DFT results

Crystal, Case, Theory, Remark, Piezoelectric tensor component e33 at fixed internal coordinates [C m⁻²], Internal-strain term of e33 [C m⁻²], Clamped-ion C33 [GPa]
"Hf0.5Zr0.5O2:Lu (Pca2₁, 6.25% cation-site substitution, 1.56% of O sites vacant for charge balance)", "(111)-oriented film, ε = +2% (biaxial), one Hf15Zr15Lu2O63 special quasirandom structure, monodomain, x1 along the long cell axis, x3 along P referenced to fluorite", r2SCAN+rVV10, -, 0.58, -1.79, 415
wurtzite Al0.67Sc0.33N doped with 16.7% Ga on the cation sites, "single-domain (0001) epitaxial film, 0% biaxial strain, alloy modeled by one Al24Sc16Ga8N48 SQS", r2SCAN+rVV10, -, -0.61, 2.94, 364
polar orthorhombic (Pca21) HfO2 with Sr on 3.12% of the cation sites and compensating vacancies on 1.56% of the O sites, "(111) film at -2% biaxial strain, one quasi-random Hf31SrO63 cell, single domain, axis 1 the long one and 3 along the polarization as counted from fluorite", r2SCAN+rVV10, -, 0.57, -2.42, 463
wurtzite Al0.67Sc0.33N doped with 2.08% Gd on the cation sites, "fully relaxed, single Al31Sc16GdN48 SQS, single domain", r2SCAN+rVV10, -, -0.51, 3.04, 359
substoichiometric polar Pca2_1 ZrO2 with uncompensated oxygen vacancies occupying 3.12% of the O sublattice, "cell and ions relaxed to zero stress, Zr32O62 cell, single-domain state, 1 along the long axis, 3 along P measured from the fluorite phase", r2SCAN+rVV10, -, 0.67, -2.69, 403
wurtzite Ga0.75Sc0.25N doped with 2.08% La on the cation sites, "fully relaxed, single Ga35Sc12LaN48 SQS, single domain", r2SCAN+rVV10, -, -0.89, 2.47, 374
"HfO2:Al (Pca2₁, 18.8% cation-site substitution, 4.69% of O sites vacant for charge balance)", "at zero stress, single quasirandom Hf26Al6O61 supercell without domain walls, tensor axes: 1 long axis, 3 along P (P = 0 in fluorite)", r2SCAN+rVV10, the polar phase is strongly distorted, 0.39, -2.61, 449
aluminum- and titanium-doped Pca2_1 Hf0.5Zr0.5O2 with the two dopants on 12.5% and 6.25% of the cation sites respectively and 3.12% of the O sites vacant for charge compensation, "at zero stress, single quasirandom Hf13Zr13Al4Ti2O62 supercell without domain walls, tensor axes: 1 long axis, 3 along P (P = 0 in fluorite)", r2SCAN+rVV10, a more distorted form of the stress-free polar phase is lower, 0.45, -2.50, 427